Calculated properties

Li₈SrCd₄ (space group No. 139) by DFT-r2SCAN => 4d-projected electron count per Cd site in the occupied bands 10, occupied Cd 4d band center relative to the Fermi level -8.99 eV